We ran r2SCAN+rVV10 on the reaction HfCp(NMe2)3 → Hf(NMe2)3* + C5H5* (HfCp(NMe2)3 = (cyclopentadienyl)tris(dimethylamido)hafnium) on clean C54-TiSi2(001) surface (1.57 nm² cell) (remark: the slab has a lower form) and found that its Hf-C interatomic distance at the TS geometry (min. of 5 bonds broken in the reaction) is 2.72 Å, its longest hafnium–carbon distance in the transition state among the 5 such bonds broken in the reaction is 4.77 Å and its lower bound for the imaginary normal-mode frequency of the first-order saddle point is 59 cm-1.